crystal, symmetry, theory, remark, result
strontium aluminum titanium oxide Sr3Al2TiO8, P-3m1, r²SCAN shifted to the HSE06 gap, -, onset of direct absorption at 1 per μm 4.16 eV; theoretical onset above band gap 0.13 eV; onset of direct absorption at 10 per μm 5.06 eV; direct absorption at 589 nm 0.00 per μm; efficiency of an ideal solar cell 0.5 μm thick by direct absorption 0.0 %
VRu2Rh, P4/mmm, DFT (r2SCAN), -, reflectance (450 nm) 74 %; reflectance (550 nm) 73 %; reflectance (633 nm) 70 %; reflectance (650 nm) 69 %
C12H8CdCl2N2, C2/c, r²SCAN+rVV10, elastically unstable, elastic constant (C44) 3.9 GPa; elastic constant (C55) 11.5 GPa; elastic constant (C66) -0.2 GPa; elastic constant (C15) 4.1 GPa; elastic constant (C25) 2.3 GPa; elastic constant (C35) 2.7 GPa
sodium lanthanum selenide NaLa4Se5, I4/m, r²SCAN+rVV10, -, mean Bader basin volume (Na) 9.3 Å³; mean Bader basin volume (La) 23.3 Å³; mean Bader basin volume (Se) 35.2 Å³